{"compound": "Y4C2TeSe", "space_group": "P-6m2", "method": "r2SCAN meta-GGA", "resistivity × MFP, worst axis [×10⁻¹⁶ Ω m²]": 283}
{"compound": "Al₂Cr₃V", "space_group": "P4mm", "method": "r2SCAN meta-GGA", "resistivity × MFP, worst axis [×10⁻¹⁶ Ω m²]": 78.9, "degree of spin polarization of the current [%]": -5}
{"compound": "MnRhSi", "space_group": "P-62m", "method": "r2SCAN meta-GGA", "resistivity × MFP, worst axis [×10⁻¹⁶ Ω m²]": 43.4, "degree of spin polarization of the current [%]": -12}
{"compound": "GeS₂V", "space_group": "P6₃/mmc", "method": "r2SCAN meta-GGA", "resistivity × MFP, worst axis [×10⁻¹⁶ Ω m²]": 60.5}
{"compound": "AuNb₂S₆", "space_group": "C2/m", "method": "r2SCAN+rVV10", "resistivity × MFP, worst axis [×10⁻¹⁶ Ω m²]": 505}
{"compound": "Au₅InK₃", "space_group": "Imma", "method": "r2SCAN meta-GGA", "resistivity × MFP, worst axis [×10⁻¹⁶ Ω m²]": 52.0}
{"compound": "Pt₄SbSn₃Sr₂", "space_group": "P-4m2", "method": "r2SCAN meta-GGA", "resistivity × MFP, worst axis [×10⁻¹⁶ Ω m²]": 81.5}
{"compound": "Ag₃AmSe₃", "space_group": "R-3", "method": "r2SCAN meta-GGA", "resistivity × MFP, worst axis [×10⁻¹⁶ Ω m²]": 81.6, "degree of spin polarization of the current [%]": 100}